Simulation summary

scandium-doped wurtzite GaN (41.7% of cation sites) with dopants only in alternate basal planes, Ga28Sc20N48 periodic cell, no epitaxial constraint, relaxed lattice by DFT (r2SCAN) (remark: not checked against measurements) → low-frequency dielectric constant for E ⊥ c, clamped cell 11.41, ε_∥(0) for E ∥ c at fixed strain 12.75
amorphous InGaZnO4 cooled from the melt at 270 K/ps, Ga atom (bonded to 4 O; 3.97 Å from the defect) at an O vacancy (charge +2; the missing O was bonded to 1 In, 1 Ga and 1 Zn; nearest metals Ga at 1.7 Å, Zn at 2.4 Å, In at 2.9 Å, Zn at 3.1 Å and In at 3.6 Å) by DFT (r2SCAN) (remark: not checked against measurements; a learned potential made the glass; the structure isn't a minimum in HSE06; without the cell's charged background, about 0.2 eV higher per unit of positive charge; with the core hole its sign may differ) → initial-state ΔBE(Ga 1s) vs. the Ga mean in the defect-free film 0.53 eV, Ga 1s binding energy shift without final-state effects, relative to the same atom in the absence of the defect 0.23 eV
Ti–N bond scission by HF(aq) in the Ti(OH)3-NHTi(OH)3 cluster model of an oxidized Ti nitride surface, explicit solvation by 3 further H2O, 1 mol dm⁻³ etchant, mechanism in which the metal first coordinates the new ligand by r2SCAN-D4/SMD//B3LYP-D4 (remark: this method missed its lab check; the change with temperature is unreliable; the metal has fewer neighbors than in many solids, so may react far more easily than its film; the metal may hold too few waters; ωB97M-V's barriers on metals are below measured ones; forms with a further bridge, which can be much lower, were left out) → base-10 logarithm of the per-bond Eyring rate in s⁻¹ at 80 °C and an etchant concentration of 1 mol L⁻¹ 10.7
*SiH2Cl2 → *SiH2Cl + *Cl on NiSi2(111) (Si-terminated) by harmonic transition-state theory on RPBE//rev-vdW-DF2 (remark: the reactant is unbound in this method, so this means little) → log10 k_fwd (s⁻¹) at 200 °C 3.4, log10 k_fwd (s⁻¹) at 300 °C 4.9, log10 k_fwd (s⁻¹) at 400 °C 6.0
W_Zr defect in a free-standing 1T-ZrS2 monolayer by dielectric-dependent range-separated hybrid r2SCAN → preferred charge state when the Fermi level lies at the middle of the band gap 0.00 e, stable charge state, max. 2 e, most negative stable charge state -1 e
bare Co(0001), reaction Ru(dmbd)(CO)3 → Ru(dmbd)(CO)2* + CO* (Ru(dmbd)(CO)3 = tricarbonyl(2,3-dimethylbutadiene)ruthenium), 0.84 nm² cell by optB88-vdW//r2SCAN+rVV10 (remark: r2SCAN+rVV10 missed its lab check on barriers) → reaction barrier from the adsorbed state 0.01 eV, ΔE_TS (vs. separated reactants) -2.41 eV
bare monoclinic HfO2(-111), reaction Hf* + GeCl4(g) → [1 Ge in Hf's place]* + HfCl4(g) at a top Hf atom (originally bonded to 6 O), 1.31 nm² cell by ωB97M-V//r2SCAN+rVV10 (remark: not checked against measurements) → ΔE_rxn of the conversion 2.61 eV
amorphous In-Ga mixed oxide with a molar In-to-Ga ratio of 1:2, O atom (bonded to 3 Ga; to 1 In and 3 Ga without the defect; 2.77 Å from the defect) at an O vacancy holding one H (charge -1; as H on metal; the missing O was bonded to 1 In and 3 Ga; nearest metals In at 2.0 Å, Ga at 2.1 Å, Ga at 2.2 Å, Ga at 2.4 Å and Ga at 3.2 Å) by HSE06 on r2SCAN geometries (remark: such values missed their lab check; a learned potential made the glass; metals trap two of the electrons, and in HSE06 such forms are almost never as stable as charge +1) → nuclear quadrupole coupling constant C_Q of ¹⁷O 3.87 MHz
H/Si(111) at a coverage of one H on every top-layer Si atom, etch step (*Si)3SiH + I(g) → (*Si)3Si• + HI(g) (I• taking H), in-plane cell area of 1.15 nm² by rev-vdW-DF2//r2SCAN+rVV10 (remark: not checked against measurements; the product is barely a minimum) → desorption energy of the gas-phase product 0.23 eV
gaseous B2H6, name: diborane by CCSD(T)//ωB97X-D3(BJ) (remark: not checked against measurements; the ion is at best metastable) → adiabatic electron affinity (rearranged anion) -0.18 eV, vertical detachment energy of the rearranged anion 2.82 eV
HF2⁻ attack on a Si(OH)3-OSiH3 cluster representing SiO2 with Si–O bond rupture in aqueous medium, extra explicit waters: 4, etchant: 1 M, mechanism: associative by r2SCAN-D4/SMD//B3LYP-D4 (remark: this method missed its lab check) → relative Gibbs energy of the pre-reactive complex (25 °C, separated reactants as zero) -2.5 kJ mol⁻¹, ΔG_TS1 referenced to the separate reactants (Si–F bond making and H transfer, T = 25 °C) 39.1 kJ mol⁻¹, ΔG of the adduct intermediate with respect to the separate reactants at 25 °C 18.9 kJ mol⁻¹, relative Gibbs energy of TS2 (Si-O cleavage and H transfer, 25 °C, separated reactants = 0) 44.6 kJ mol⁻¹, G(product complex) − G(separated reactants) at 25 °C -1.3 kJ mol⁻¹
clean (0001) facet of Ru, reaction Ta(NMe2)5 → Ta(NMe2)4* + NMe2* (Ta(NMe2)5 = pentakis(dimethylamido)tantalum) at a full inhibitor layer of aniline (bound by aniline → C6H6N* + ½ H2; 1.9 per nm²), supercell area of 1.57 nm² by optB88-vdW//r2SCAN+rVV10 (remark: not checked against measurements) → ΔE_TS (vs. separated reactants) 0.86 eV, reaction barrier from the adsorbed state 2.09 eV, transition-state destabilization by the inhibitor (positive if raised), inhibited minus uninhibited surface at their respective best sites 2.41 eV
clean (110) facet of Mo, reaction MoCp2H2 → MoH(C5H5)2* + H* (MoCp2H2 = bis(cyclopentadienyl)dihydridomolybdenum) at a full inhibitor layer of (dimethylamino)trimethylsilane (bound by SiMe3(NMe2) → SiC5H14N* + ½ H2; 2.0 per nm²), supercell area of 1.54 nm² by optB88-vdW//r2SCAN+rVV10 (remark: not checked against measurements; the inhibitors move aside, over an unknown barrier) → reaction energy from the separated reactants to the adsorbed products -1.56 eV
ZnTe (F-43m), Cr on Zn's site, with the pure elements as reservoirs by hybrid DFT (HSE06) (remark: a hybrid suits this metal reservoir poorly; not checked against measurements) → formation energy ΔE_f with the Fermi level at the center of the bandgap 0.88 eV, favoured charge state with the Fermi energy at the middle of the band gap 0.00 e, formation energy in the +1 charge state with the Fermi level at the valence band maximum 0.80 eV, formation energy in the 0 charge state with the Fermi level at the valence band maximum 0.88 eV, formation energy in the -1 charge state with the Fermi level at the valence band maximum 2.16 eV
bare α-Al2O3(1-102), recoil ejection of O from the surface, single trajectory, topmost O bonded to 3 Al atoms of the slab and given 11.69 eV of kinetic energy along the outward normal, 1.22 nm² supercell, T = 0 K by r2SCAN molecular dynamics → local magnetic moment in the atomic spheres of the O at 58.03 fs 1.32 μ_B, local magnetic moment in the atomic spheres of the O at 73.91 fs 1.33 μ_B
Si32C16O48H32 model of organosilicate glass (SiCOH) in which one bridge in four is CH2, one He atom, lowest-energy site in one cell, centered 2.57 Å from the nearest atom of the pristine glass, shortest contact He–H 2.59 Å by PBE0-D3(BJ) on r2SCAN+rVV10 geometries (remark: not checked against measurements; the glass is a bond-switching model) → E(host + dissolved gas) − E(host) − E(free gas) -0.04 eV